Simulation summary

manganese nitride (Mn$_{4}$N$_{3}$) (I4/mmm, #139), Cr substitutional on Mn (Cr$_\text{Mn}$) (5-fold site), 1 in every 20 substituted | r2SCAN | density of states within about 0.4 eV of the Fermi level 0.363 states/eV per atom | spin polarisation near the Fermi level 45.94 % | net spin moment of the cell 2.812 μB | largest spin moment on one atom 3.497 μB
intermetallic Sc$_{3}$Co$_{2}$Al$_{4}$ (P-6, #174), neutral Al-on-Sc antisite (Al$_\text{Sc}$), 27-atom host supercell | r2SCAN | density of states within about 0.4 eV of the Fermi level 0.446 states/eV per atom | spin polarisation near the Fermi level -3.33 % | net spin moment of the cell 1.894 μB | largest spin moment on one atom 0.804 μB
strontium palladium silicide (SrPd$_{4}$Si$_{2}$) (P4$_{2}$/mnm, #136), neutral interstitial Pd (Pd$_\text{i}$), 28-atom host supercell | HSE06 | density of states within about 0.4 eV of the Fermi level 0.300 states/eV per atom
hafnium gallium carbide (Hf$_{3}$GaC) (Cmcm, #63) | SCAN+rVV10 | density of states within about 0.4 eV of the Fermi level 0.529 states/eV per atom
intermetallic TiMo$_{7}$ (P2/m, #10), neutral Mo vacancy (V$_\text{Mo}$) (site 2 of 4), 32-atom host supercell | LDA | density of states within about 0.4 eV of the Fermi level 0.728 states/eV per atom
lanthanum rhodium selenide (LaRh$_{6}$Se$_{8}$) (R-3, #148) | HSE12s | density of states within about 0.4 eV of the Fermi level 0.314 states/eV per atom
barium scandium phosphide (BaScP) (P4/nmm, #129), neutral Sc-on-Ba antisite (Sc$_\text{Ba}$), 24-atom host supercell | r2SCAN | density of states within about 0.4 eV of the Fermi level 0.878 states/eV per atom
gold copper germanide (Au$_{14}$CuGe) (Amm2, #38), neutral Au vacancy (V$_\text{Au}$) (site 4 of 7), 32-atom host supercell | PBEsol | density of states within about 0.4 eV of the Fermi level 0.332 states/eV per atom